First-principles data

Q: What does optB88-vdW give for Co4Ni2Al9 [R3, No. 146] (remark: doubtful: it includes the strain energy of another functional's geometry)?
A: The energy of mixing from Co2Al3 and Ni2Al3 in the P-3m1 structure is -3.311 meV/atom.